First-principles data

crystal & space group & method & theoretical band gap [eV] \\
\hline
Sr$_{2}$GeO$_{2}$S$_{2}$ & C2/m & HSE12 & 3.70 \\